[HSE] Hf₂WAl₃ in R3̄m, no. 166: density of states within about 0.4 eV of the Fermi level = 0.446 states/eV per atom, shear modulus (Hill average) = 105.3 GPa, Young's modulus (Hill average) = 257.3 GPa, elastic constant C11 = 277.6 GPa, elastic constant C12 = 83.11 GPa, elastic constant C13 = 93.87 GPa
[DFT-LDA] InAl₂As₃ in Pmn2₁, no. 31: hole mass (harmonic mean over directions) = 0.340 m_e
[r²SCAN] Sc₃Si (010) in Pnma, no. 62, film thickness 12.6 Å: density of states within about 0.2 eV of the Fermi level = 1.107 states/eV per atom
[GGA-PBEsol] ordered ZnS₀.₂₅Se₀.₇₅ (112̄0) in P3m1, no. 156, film thickness 7.9 Å: electron affinity = 3.6 eV
[HSE] K₂CdGeSe₄ (001) in I4̄2m, no. 121, film thickness 13.6 Å: mean distance to the nearest neighbour = 2.617 Å, distance between the film's outermost nuclei = 13.33 Å, shortest distance between two atoms = 2.327 Å
[r²SCAN] SnSi₂ in P2/m, no. 10, As-on-Si substitution (site 2 of 4), site fraction 1/16: lattice constant a = 7.217 Å, lattice constant b = 4.126 Å, lattice constant c = 10.05 Å, mean distance from the doped site to its 4 nearest neighbours = 2.588 Å, change in volume per atom = 1.186 %
[HSE] Ti2Te3 in C2/m, (001) surface, 17.3 Å film (remark: doubtful: it includes the strain energy of another functional's geometry): surface energy = 0.2 J/m2
[r2SCAN+SOC] ordered Ba₀.₅Sr₀.₅ZnSi₀.₅Sn₀.₅ in P3m1, no. 156: density of states within about 0.2 eV of the Fermi level = 0.232 states/eV per atom
[HSE] CdCu₅As₂S₆Se₂ in P1, no. 1, small pair separation (remark: doubtful: it includes the strain energy of another functional's geometry): interaction energy of the pair (negative for attraction) = -0.093 eV
[HSE06+D3(BJ)] ordered SnS₀.₇₅Se₀.₅Te₀.₇₅ in P3m1, no. 156, neutral S-on-Sn antisite (site 2 of 4), 36-atom simulation cell: density of states within about 0.4 eV of the Fermi level = 0.116 states/eV per atom
[r²SCAN] CdSnZn₂Te₄ in C2/m, no. 12: formation energy = -0.3 eV/atom
[HSE] TaNb3Ru5Co in Cm: calculated band gap = 0.0 eV
[r²SCAN] MoMn₂Al (110) in P4/mmm, no. 123, film thickness 8.3 Å (remark: doubtful): work function = 4.6 eV
[optB88-vdW] Mg₇In in Fm3̄m, no. 225 (remark: doubtful): density of states within about 0.4 eV of the Fermi level = 0.425 states/eV per atom
[r²SCAN] Ta₂Rh₅Ni in Pbam, no. 55, neutral Ni monovacancy, 32-atom cell, chemical potentials of the pure elements: formation energy = 2.3 eV
[r²SCAN] HfPt₆Ag in P4/mmm, no. 123: lattice constant a = 3.987 Å, lattice constant c = 7.982 Å
[HSE] SrIrZn2 in P63/mmc, Au substituting for Zn, 1 in 16 (remark: doubtful: the cells may differ in a second way, such as a distortion that only some of them made, so their differences needn't come from the stated change): density of states within about 0.4 eV of the Fermi level = 0.411 states/eV per atom
[GGA-PBEsol] Ca₄SnO₅ in I4, no. 79: calculated band gap = 1.8 eV
[WC] Ta₂W, (110) film, ~9 Å slab cut parallel to {611} of the cubic parent structure, with Mo occupying the outermost W sites: density of states within about 0.2 eV of the Fermi level = 1.038 states/eV per atom
[HSE12s] CoRuNi₄Cu₆ in Cm, no. 8: density of states within about 0.4 eV of the Fermi level = 0.274 states/eV per atom, spin polarisation near the Fermi level = -26.16 %, largest spin moment on one atom = 2.513 μB
[HSE] EuHg₃ (0001) in P6₃/mmc, no. 194, film thickness 5.0 Å (remark: not the ground state; doubtful): spin polarisation near the Fermi level = 23.52 %
[r2SCAN+SOC] BaPtZn3 in Cmc21, (010) surface, 6.0 Å film: work function = 2.7 eV
[HSE] Rh₄ScSn₇ in Amm2, no. 38, dopants far apart (remark: doubtful: it includes the strain energy of another functional's geometry): interaction energy of the pair (negative for attraction) = 0.157 eV
[GGA-PBEsol] RbMn3Cr2S8 in C2/m: density = 4.323 g/cm³, mean distance to the nearest neighbour = 2.368 Å, lattice constant a = 17.44 Å, lattice constant b = 3.355 Å, lattice constant c = 8.298 Å, β of the conventional cell = 104.9 °